Calculated properties

SrMnO$_2$ (P2/c, #13) | r2SCAN | largest atomic moment: 3.91 μB | magnetisation: 0.00 T | lead of parallel spins over the best other order: -62 meV per magnetic atom